Simulation summary

formula & symmetry & system & theory & change in volume [%] \\
\hline
ordered In$_{0.6}$Ga$_{0.4}$P$_{0.6}$As$_{0.4}$ & R3m, rhombohedral & under 1 GPa & PBEsol & -1.432 \\